crystal & system & theory & remark & result \\
\hline
α-cristobalite SiO2(101) surface with 4.9 single silanol groups per nm² & band of the Si-O stretch of O bonded to Al and Si (mixed with the Al-O stretch of O bonded to Al and Si; one mode per cell) at the reacting site after the step Al-O-H* + HfCl4 → Al-O-HfCl3* + HCl (earlier: AlMe3 monomer binds at O-H and loses Me as CH4, then H2O replaces the grafted group's Me with OH, releasing CH4 (twice)), 1.6 nm² cell & rev-vdW-DF2 & not checked against measurements; the product may have lower forms & I_IR per cell (E ⊥ surface) 140 km/mol \\
(0001)-oriented β-Si3N4 with 6.0 NH2 and 6.0 NH surface species per nm² & band of the twist of NH2 bonded to Hf and Si (mixed with the wag of NH2 bonded to Hf and Si; one mode per cell) at the reacting site after the step N-H* + HfI4 → N-HfI3* + HI, 1.5 nm² cell & PBEsol & not checked against measurements; the product may have lower forms; rough, from few k-points & IR intensity per cell summed over both in-plane directions 82 km/mol \\
otherwise H-saturated Si(110) surface & band of the Si-H stretch of SiH2 bonded to Ge and Si (2 modes per cell) at the reacting site after the step Si2H6(g) → Si2H5* + H* (at two bonded surface atoms (bare Si and bare Ge)), 1.3 nm² cell & r²SCAN+rVV10 & not checked against measurements; the product may have lower forms & I_IR per cell (E ⊥ surface) 12 km/mol \\
amorphous InGaZnO4 with a surface OH density of 6.9 nm⁻² & band of the bend of OH bonded to Ga and In (the 3rd highest in wavenumber of 3 such; one mode per cell) at the reacting site after the step O-H* + O-SiH2(NEt2)* → (O)2SiH2* + HNEt2 (earlier: SiH2(NEt2)2 binds at O-H and loses NEt2 as HNEt2), 1.2 nm² cell & rev-vdW-DF2 & not checked against measurements; one small patch, and a learned potential made the glass; the product may have lower forms & I_IR per cell (E ⊥ surface) 0.1 km/mol \\
clean Ru(0001) surface & band of the Ru-Ti stretch of Ti bonded to three Cl and Ru (mixed with the Ti-Cl stretch of Cl bonded to two Ru and Ti; one mode per cell) at the reacting site after the step TiCl4 → TiCl3* + Cl*, 1.0 nm² cell & r²SCAN+rVV10 & not checked against measurements; the product may have lower forms & I_IR per cell (E ⊥ surface) 3.3 km/mol \\
hydroxylated monoclinic HfO2(001) (bridging OH density 7.6 nm⁻²) & band of the bend of OH bonded to two Hf (the highest in wavenumber of 5 such; 3 modes per cell) at the reacting site before the step O-H* + HfCl4 → O-HfCl3* + HCl, 1.1 nm² cell & r²SCAN+rVV10 & not checked against measurements & I_IR per cell (E ⊥ surface) 3.0 km/mol \\